First-principles data

AM05 gives a neutral Sb vacancy defect (site 1 of 6) in ordered Ga0.75Al0.25Sb in Cm (32-atom simulation cell, with respect to the elemental phases) (remark: doubtful: it includes the strain energy of another functional's geometry) a formation enthalpy of 2.69 eV.
DFT (LDA) predicts that a neutral Te vacancy defect (next to 3 Ge and 3 Y) in YGe2InTe5 in P3m1 (36-atom simulation cell, with respect to the elemental phases) (remark: doubtful: it includes the strain energy of another functional's geometry) has a formation enthalpy of 2.55 eV.
PET-OMAD-S (machine-learned potential) gives a neutral Ta vacancy defect (11-fold site) in Ta5Ge3 in Fmmm (Ta-rich environment, 32 atoms per supercell) a formation enthalpy of 2.18 eV.
MACE-MPA-0 (machine-learned potential) predicts that a neutral Cr vacancy defect in orthorhombic chromium monoboride (Cr-rich environment, 24 atoms per supercell) has a formation enthalpy of 2.93 eV.
DFT (r2SCAN) predicts that neutral antisite Cu on the Te sublattice in ordered CuIn0.5Ga0.5Te2 in I-4 (32-atom simulation cell, with respect to the elemental phases) has a formation enthalpy of 2.86 eV.
DFT (PBE) gives a neutral O vacancy defect (3-fold site) in ordered Hf0.75Ti0.25O2 in P-43m (24-atom simulation cell, with respect to the elemental phases) (remark: doubtful: it includes the strain energy of another functional's geometry) a formation enthalpy of 5.85 eV.
PBE+D3(BJ) predicts that a neutral Se vacancy defect in Sb2SSeTe in R3m (35-atom simulation cell, with respect to the elemental phases) has a formation enthalpy of 1.77 eV.
rev-vdW-DF2 gives a neutral S vacancy defect in MoSTe in P-3m1 ((0001) biaxial strain ε = +3% (indexed on the ordered crystal's axes), 24 atoms per cell, elemental reference states) a formation enthalpy of 3.58 eV.